Calculated properties

CsTe4Se2 (P1, triclinic); r2SCAN+rVV10; net magnetic moment μ 0.0 μB/atom
GeSb2Te4 (R3m, rhombohedral); r2SCAN+rVV10; net magnetic moment μ 0.0 μB/atom
KGaTe (Imma, orthorhombic); r2SCAN; net magnetic moment μ 0.0 μB/atom
YZrGa3 (Cmcm, orthorhombic); r2SCAN; net magnetic moment μ 0.0 μB/atom
SrAg12 (I4/mmm, tetragonal); r2SCAN; net magnetic moment μ 0.0 μB/atom
CdBr (R-3m); HSE06; net magnetic moment μ 0.0 μB/atom
monoclinic NaSbS2; r2SCAN+rVV10; net magnetic moment μ 0.0 μB/atom
Zr6FeBi2 (P-62m, hexagonal); PBEsol; net magnetic moment μ 0.0 μB/atom
SrCu(AsO4)F (P212121); r2SCAN+U (remark: the magnetic order is undecided); net magnetic moment μ 0.0 μB/atom
Cu2SiSe3 (Cc, monoclinic); r2SCAN+D4; net magnetic moment μ 0.0 μB/atom
Mn5Co (Cmmm); r2SCAN; net magnetic moment μ 0.0 μB/atom
MgCdSe2 (P-4m2); HSE06; net magnetic moment μ 0.0 μB/atom
Cu2AlBSe4 (I-4, tetragonal); r2SCAN+rVV10; net magnetic moment μ 0.0 μB/atom
Bi6WO12 (R-3); HSE06; net magnetic moment μ 0.0 μB/atom
Ca2CdZn2S5 (I-4m2); r2SCAN; net magnetic moment μ 0.0 μB/atom
LaMnPN (P4/nmm, tetragonal); r2SCAN; net magnetic moment μ 0.1 μB/atom